First-principles data

With r2SCAN+rVV10, we obtain for the reaction Si-H + H2S → Si-SH + H2 of one molecule with one Si-H bond in non-crystalline SiC hydrogenated to 42 at.% H (cell formula Si$_{40}$C$_{44}$H$_{60}$) (at one 1.49 Å bond picked as typical, with the attacked Si bonded to 2 H and 2 C, and the leaving H to 1 Si) (remark: the glass is a bond-switching model) a zero-point correction to the energy of the molecule beside the bond before it reacts (relative to the free gas and the empty glass) of 0.08 eV, a zero-point correction to the transition-state energy (relative to the free gas and the empty glass) of -0.02 eV and a zero-point correction to the reaction energy (from the free gas and the empty glass, with the by-product removed to the gas) of -0.10 eV. With r2SCAN+rVV10, we obtain for the reaction Si-O + H2 → Si-H + H-O of one molecule with one Si-O bond in SiOₓ (amorphous, x = 1.5, cell formula Si$_{44}$O$_{66}$) (at one 1.63 Å bond picked as typical, with the attacked Si bonded to 3 O and 1 Si, and the leaving O to 2 Si at an angle of 146° to the bond) (remark: the glass is a bond-switching model) a zero-point correction to the energy of the molecule beside the bond before it reacts (relative to the free gas and the empty glass) of 0.05 eV, a zero-point correction to the transition-state energy (relative to the free gas and the empty glass) of 0.13 eV and a zero-point correction to the reaction energy (from the free gas and the empty glass) of 0.25 eV. Calculations on the reaction La-O + H2S → La-SH + H-O of one molecule with one La-O bond in La$_{2}$Si$_{2}$O$_{7}$ glass (at one 2.64 Å bond picked for a low transition state and for a low product, with the attacked La bonded to 9 O, and the leaving O to 3 La at angles of 95° and 138° to the bond) with r2SCAN+rVV10 (remark: a learned potential made the glass; other bonds change too) yield a zero-point correction to the energy of the molecule beside the bond before it reacts (relative to the free gas and the empty glass) of 0.09 eV. With r2SCAN+rVV10, we obtain for the reaction W-O + H2O → W-OH + H-O of one molecule with one W-O bond in WO$_{3}$ glass (at one 1.84 Å bond picked for a low product, with the attacked W bonded to 4 O, and the leaving O to 2 W at an angle of 122° to the bond) (remark: a learned potential made the glass; other bonds change too; its cells are open ones, with large voids) a zero-point correction to the energy of the molecule beside the bond before it reacts (relative to the free gas and the empty glass) of 0.11 eV and a zero-point correction to the transition-state energy (relative to the free gas and the empty glass) of -0.02 eV.